DFT results

When N-site Cl (site 3 of 4) in W₃Ta₃C₂N₄ in P3m1 (sublattice concentration 1/16) is calculated with r2SCAN+rVV10, the energy of substitution is 6.2 eV.